We ran PBE on Rb3K3Au2O2 (P-4m2) (-1.2% uniaxial strain along [110]) and found that its mean ε_trans is 0.329 %.

When Mo₂W₂S₇Se (Pm, No. 6) is calculated with MACE-MPA-0+D3(BJ) (machine-learned potential), the bulk modulus B0 is 66 GPa.